Simulation summary

LaRh2Ga5 [No. 71] by r2SCAN => intensity reflection coefficient at 450 nm 48 %, intensity reflection coefficient at 550 nm 56 %, intensity reflection coefficient at 633 nm 56 %, intensity reflection coefficient at 650 nm 57 %
Fe2CoZnC [C2/m] by r2SCAN => volume per atom 11.0 A^3/atom
CaIn8 [No. 139] by r2SCAN => volume per atom 26.4 A^3/atom
C5H9Cl2O3V [No. 15] by r2SCAN+rVV10 => magnetization M 0.00 μB/atom
Ca2RhIrN2 [No. 47] by r2SCAN => Vzz at the Ca nucleus 0.46 ×10²¹ V/m², EFG asymmetry parameter η at the Ca site 0.24, Ca NQCC (absolute value) 0.457 MHz, maximum calcium nuclear quadrupole resonance (NQR) frequency 0.097 MHz, Vzz at the Rh nucleus -15.2 ×10²¹ V/m², EFG asymmetry parameter η at the Rh site 0.01
Ra3U4O12 [No. 12] by r2SCAN+U => number of electrons in occupied 6d states per U atom 1.6, band center ε_6d − E_VBM of occupied U states -4.98 eV, number of electrons in occupied 5f states per U atom 2.7, band center ε_5f − E_VBM of occupied U states -2.05 eV, number of electrons in occupied 2p states per O atom 4.8, band center ε_2p − E_VBM of occupied O states -4.05 eV
MgTa2N3 [No. 193] by r2SCAN => ΔHf -1.40 eV/atom
Ti2CS [P63/mmc] by r2SCAN (remark: metallic, and in good metals electrons carry most of the heat) => Pugh's ductility index (B/G) 1.34, longitudinal acoustic velocity 8.99 km s⁻¹, S-wave velocity VS 5.50 km s⁻¹, average acoustic velocity 6.07 km s⁻¹, Debye temperature 780 K, minimum lattice thermal conductivity κ_min 2.1 W/(m·K) [experimental value: longitudinal speed of sound = 8180 m/s (polycrystal), transverse speed of sound = 5200 m/s (polycrystal), Debye temperature = 611 K (211 MAX phase, calorimetric)]
LiCrMo2O8 [P-1] by r2SCAN+U => effective mass of electrons 5.30 m_0
Sc4Pd2CuIn [No. 166] by r2SCAN => average partial charge on scandium by Bader partitioning 1.53 e, average partial charge on palladium by Bader partitioning -1.83 e, average partial charge on copper by Bader partitioning -1.39 e, average partial charge on indium by Bader partitioning -1.06 e
VAlB [No. 63] by r2SCAN => Al NQCC (absolute value) 3.36 MHz, maximum aluminum nuclear quadrupole resonance (NQR) frequency 1.01 MHz, Vzz at the B nucleus 0.42 ×10²¹ V/m², EFG asymmetry parameter η at the B site 0.40, B NQCC (absolute value) 0.411 MHz, maximum boron nuclear quadrupole resonance (NQR) frequency 0.211 MHz
MoO(PO4) [No. 2] by r2SCAN+U => average partial charge on molybdenum by Bader partitioning 2.73 e, average partial charge on phosphorus by Bader partitioning 3.91 e, average partial charge on oxygen by Bader partitioning -1.33 e